Calculated properties

formula	case	method	result
Sr/Nb co-substituted ZrO2 (monoclinic, P21/c) with cation fractions of 6.25% and 12.5%, respectively	stress-free, one quasi-random Zr26Nb4Sr2O64 cell	r2SCAN+rVV10	mean Bader charge of Nb 2.86 e; mean Bader charge of Zr 2.68 e; mean Bader charge of Sr 1.59 e; mean Bader charge of O -1.32 e
polar orthorhombic (Pca21) Hf0.5Zr0.5O2 with Sr on 6.25% of the cation sites and Nb on 12.5% of the cation sites	stress-free, one quasi-random Hf13Zr13Nb4Sr2O64 cell	r2SCAN+rVV10	mean Bader charge of Nb 2.87 e; mean Bader charge of Hf 2.73 e; mean Bader charge of Zr 2.69 e; mean Bader charge of Sr 1.59 e; mean Bader charge of O -1.33 e
antipolar Pbca ZrO2 co-doped with 6.25% Nb on the cation sublattice and 3.12% N on the anion sublattice	stress-free, one quasi-random Zr30Nb2O62N2 cell	r2SCAN+rVV10	mean Bader charge of Nb 2.74 e; mean Bader charge of Zr 2.69 e; mean Bader charge of O -1.34 e; mean Bader charge of N -1.52 e
non-polar orthorhombic HfO2 (space group Pbcn) co-doped with 3.12 cat.% Ca and 6.25 cat.% Nb	stress-free, one quasi-random Hf29Nb2CaO64 cell	r2SCAN+rVV10	mean Bader charge of Nb 2.90 e; mean Bader charge of Hf 2.74 e; mean Bader charge of Ca 1.59 e; mean Bader charge of O -1.36 e